DFT results

rhombohedral nickel selenide (Ni2Se3) in R-3c
functional: LDA
calculated electronic band gap: 0.00 eV

monoclinic Bi4ScSbTe9 in Cm, 2D form, layer number N = 1
functional: r2SCAN+D3(BJ)
heat of formation: -0.37 eV per atom

rhombohedral niobium gold nitride (Nb3AuN) in R-3m, Al at the Au position, 1 out of 7
functional: PET-MAD-S 1.6 (machine-learned potential)
substitutional energy: -0.88 eV

rhombohedral nickel indium tin selenide (Ni3InSnSe2) in R-3m, neutral missing Sn atom, supercell size: 28 atoms, reference: pure elements
functional: r²SCAN
defect formation enthalpy ΔHf: 1.22 eV

rhombohedral Ti2Pd2Sn intermetallic in R-3m, (0001) surface plane, film thickness 4.7 Å
functional: r²SCAN
work function: 4.26 eV

triclinic In2Lu6S7O5 in P1
functional: r²SCAN
heat of formation: -2.39 eV per atom

monoclinic ScLu2Mg3N3O3 in C2/m
functional: SevenNet-l3i5 (machine-learned potential)
heat of formation: -2.23 eV per atom

Zn4CdS4Se in I-4
functional: PBEsol
effective mass of electrons: 0.14 m0

monoclinic AgNCO in P2_1/m, neutral missing C atom, calculated in a cell of 32 atoms
functional: r2SCAN+D3(BJ)
average outward movement of the atoms coordinating the defect site: -1.390 angstrom
maximum change in position of a host atom: 1.468 angstrom

tetragonal ZnCs2Cl4F in P4/mmm
functional: SevenNet-l3i5 (machine-learned potential)
heat of formation: -1.60 eV per atom

tetragonal Nb3Au2 intermetallic in I4/mmm, Ca at the Au position, 1 out of 10
functional: TM
remark: doubtful: it includes the strain energy of another functional's geometry
substitutional energy: 1.45 eV

Ba2YS3, (10-10) film, about 14 Å thick (on the ordered crystal's own axes)
functional: BLYP
work function: 1.43 eV